First-principles data

We ran transition-state theory on r²SCAN+rVV10 on MoCl5 adsorbed on amorphous HfO2 with 6.7 F per nm² (1.19 nm² cell, gas at 10 Pa) (remark: not checked against measurements; one patch of a glass that a learned potential made; the slab has a lower form) and found that its log₁₀ of the equilibrium fractional surface coverage of the undissociated molecule at 250 °C, reactions excluded is 0.0.
When WCl5 adsorbed on Mo (110), bare (surface cell area 1.12 nm², p = 10 Pa) is calculated with transition-state theory on r²SCAN+rVV10, the log₁₀ of the equilibrium fractional surface coverage of the undissociated molecule at 250 °C, reactions excluded is 0.0.
When tricarbonyl(trimethylenemethane)ruthenium adsorbed on a full inhibitor layer of isopropanol (bound by iPrOH → C3H7O* + ½ H2; 5.0 per nm²), less one molecule per cell, on bare TiN(100) (1.78 nm² cell, gas at 10 Pa) is calculated with transition-state theory on r²SCAN+rVV10 (remark: not checked against measurements; its electronic state is in doubt; with estimated vibrations), the log₁₀ of the equilibrium fractional surface coverage of the undissociated molecule at 250 °C, reactions excluded is -8.9.
When HCl adsorbed on a full inhibitor layer of acetic acid (bound by AcOH + OH* → C2H3O2* + H2O; 0.7 per nm²) on methylated amorphous SiO2 (a model of SiOCH), with 2.8 Si-CH3 and 1.4 OH per nm² (1.45 nm² cell, gas at 10 Pa) is calculated with transition-state theory on optB88-vdW//r²SCAN+rVV10 (remark: r2SCAN+rVV10 missed its lab check on layers' densities and losses; one patch of a glass that a learned potential made; the slab may have a lower form), the log₁₀ of the equilibrium fractional surface coverage of the undissociated molecule at 250 °C, reactions excluded is -6.8.
We ran transition-state theory on rev-vdW-DF2//r²SCAN+rVV10 on tetrakis(dimethylamido)hafnium adsorbed on a full inhibitor layer of phenol (bound by phenol → C6H5O* + H*; 1.7 per nm²), less one molecule per cell, on amorphous Si3N4 with 4.3 NH2 and 4.3 NH per nm² (1.16 nm² cell, gas at 10 Pa) (remark: not checked against measurements; one patch of a glass that a learned potential made; the slab has a lower form; with estimated vibrations) and found that its log₁₀ of the equilibrium fractional surface coverage of the undissociated molecule at 250 °C, reactions excluded is -10.0.
We ran transition-state theory on optB88-vdW//r²SCAN+rVV10 on H2 adsorbed on a full inhibitor layer of N,N-dimethylaniline (bound by PhNMe2 → C8H10N* + ½ H2; 1.9 per nm²) on bare Ru(0001) (1.57 nm² cell, gas at 10 Pa) (remark: r2SCAN+rVV10 missed its lab check on layers' densities and losses) and found that its log₁₀ of the equilibrium fractional surface coverage of the undissociated molecule at 250 °C, reactions excluded is -8.5.
When MoO2Cl2 adsorbed on a full inhibitor layer of bis(dimethylamino)dimethylsilane (bound by SiMe2(NMe2)2 + H* → SiC4H12N* + C2H7N; 2.0 per nm²), less one molecule per cell, on amorphous MoO3 with 4.1 OH per nm² (a model of molybdenum's native oxide) (1.46 nm² cell, gas at 10 Pa) is calculated with transition-state theory on r²SCAN+rVV10 (remark: not checked against measurements; one patch of a glass that a learned potential made; with estimated vibrations), the log₁₀ of the equilibrium fractional surface coverage of the undissociated molecule at 400 °C, reactions excluded is -7.7.
We ran transition-state theory on r²SCAN+rVV10 on pentakis(dimethylamido)tantalum adsorbed on a full inhibitor layer of bis(dimethylamino)dimethylsilane (bound by SiMe2(NMe2)2 → SiC4H12N* + C2H6N*; 1.3 per nm²), less one molecule per cell, on clean c-TaN(100), distorted (surface cell area 1.54 nm², p = 10 Pa) (remark: not checked against measurements; its electronic state is in doubt; the ideal slab's distortion is peculiar to this cell; with estimated vibrations) and found that its log₁₀ of the equilibrium fractional surface coverage of the undissociated molecule at 250 °C, reactions excluded is 0.0.
We ran transition-state theory on optB88-vdW//r²SCAN+rVV10 on triethylaluminium adsorbed on a full inhibitor layer of aniline (bound by aniline → C6H6N* + ½ H2; 5.4 per nm²) on Cu (111), bare (surface cell area 1.48 nm², p = 10 Pa) (remark: not checked against measurements; with estimated vibrations) and found that its log₁₀ of the equilibrium fractional surface coverage of the undissociated molecule at 250 °C, reactions excluded is -7.5.
We ran transition-state theory on optB88-vdW//r²SCAN+rVV10 on bis(ethylcyclopentadienyl)ruthenium adsorbed on a full inhibitor layer of aniline (bound by aniline + OH* → C6H6N* + H2O; 4.9 per nm²) on (0001) facet of wurtzite-type ZnO bearing 5.6 bridging hydroxyl (OH) groups per square nanometer (surface cell area 1.44 nm², p = 10 Pa) (remark: not checked against measurements; the polar slab has an unscreened field; with estimated vibrations) and found that its log₁₀ of the equilibrium fractional surface coverage of the undissociated molecule at 250 °C, reactions excluded is -5.8.
We ran transition-state theory on r²SCAN+rVV10 on H2 adsorbed on amorphous Al₂O₃ with 7.2 OH/nm², functionalized by O-H* + MoO₂Br₂ → O-MoO₂Br* + HBr (surface cell area 1.11 nm², p = 10 Pa) (remark: not checked against measurements; one patch of a glass that a learned potential made; the slab has a lower form) and found that its log₁₀ of the equilibrium fractional surface coverage of the undissociated molecule at 250 °C, reactions excluded is -7.7.
We ran transition-state theory on optB88-vdW//r²SCAN+rVV10 on HfCl4 adsorbed on a full inhibitor layer of pyridine (bound by pyridine → pyridine*; 1.9 per nm²) on native-oxide model for ruthenium consisting of a disordered RuO₂ layer on Ru(0001) with 3.8 OH per square nanometre (surface cell area 1.57 nm², p = 10 Pa) (remark: not checked against measurements; its electronic state is in doubt; one patch of a glass that a learned potential made; the reference layer relaxed to a lower form; with estimated vibrations) and found that its log₁₀ of the equilibrium fractional surface coverage of the undissociated molecule at 250 °C, reactions excluded is 0.0.
When triisobutylaluminium adsorbed on a full inhibitor layer of aniline (bound by aniline → C6H6N* + ½ H2; 2.7 per nm²), less one molecule per cell, on W (110), bare (surface cell area 1.48 nm², p = 10 Pa) is calculated with transition-state theory on r²SCAN+rVV10 (remark: not checked against measurements; with estimated vibrations), the log₁₀ of the equilibrium fractional surface coverage of the undissociated molecule at 250 °C, reactions excluded is 0.0.
When MoO2Cl2 adsorbed on a full inhibitor layer of 3-hexyne (bound by hexyne + H* → C6H11*; 2.7 per nm²), less one molecule per cell, on amorphous WO₃ with an OH density of 4.1 nm⁻², as a model of native W oxide (surface cell area 1.46 nm², p = 10 Pa) is calculated with transition-state theory on r²SCAN+rVV10 (remark: not checked against measurements; one patch of a glass that a learned potential made; with estimated vibrations), the log₁₀ of the equilibrium fractional surface coverage of the undissociated molecule at 400 °C, reactions excluded is -8.5.
We ran transition-state theory on ωB97M-V//r²SCAN+rVV10 on MoF6 adsorbed on amorphous InGaZnO₄ with 6.9 OH/nm² (surface cell area 1.16 nm², p = 10 Pa) (remark: not checked against measurements; a lower, reacted state exists; includes a rearrangement of the surface; one patch of a glass that a learned potential made; the slab has a lower form) and found that its log₁₀ of the equilibrium fractional surface coverage of the undissociated molecule at 250 °C, reactions excluded is 0.0.
When tetrakis(dimethylamido)hafnium adsorbed on a full inhibitor layer of bis(dimethylamino)dimethylsilane (bound by SiMe2(NMe2)2 + H* → SiC4H12N* + C2H7N; 2.8 per nm²) on wz-CoO(0001) with 5.7 bridging OH nm⁻², as a model of the native oxide on cobalt (surface cell area 1.40 nm², p = 10 Pa) is calculated with transition-state theory on HSE06-D3(BJ)//r²SCAN+rVV10 (remark: not checked against measurements; with estimated vibrations), the log₁₀ of the equilibrium fractional surface coverage of the undissociated molecule at 250 °C, reactions excluded is -9.7.
We ran transition-state theory on r²SCAN+rVV10 on H2 adsorbed on amorphous Ta₂O₅ (4.7 OH per nm²) after chemisorption of molybdenocene dihydride (MoCp2H2) as O-MoH(C₅H₅)₂* at O-H* sites with release of H₂ (surface cell area 1.27 nm², p = 10 Pa) (remark: not checked against measurements; one patch of a glass that a learned potential made; the precursor's own reaction is doubtful; the slab has a lower form) and found that its log₁₀ of the equilibrium fractional surface coverage of the undissociated molecule at 250 °C, reactions excluded is -7.8.
When MoCl5 adsorbed on hydrogen-terminated 4H-SiC(0001) surface with one H bonded to each topmost Si (surface cell area 0.98 nm², p = 10 Pa) is calculated with transition-state theory on r²SCAN+rVV10 (remark: not checked against measurements; on the hexagonally stacked one of this polytype's two terraces), the log₁₀ of the equilibrium fractional surface coverage of the undissociated molecule at 250 °C, reactions excluded is -10.0.
When MoO2Cl2 adsorbed on bare Rh(111) (0.99 nm² cell, gas at 10 Pa) is calculated with transition-state theory on r²SCAN+rVV10 (remark: r2SCAN+rVV10's magnetism here may be an artefact), the log₁₀ of the equilibrium fractional surface coverage of the undissociated molecule at 250 °C, reactions excluded is 0.0.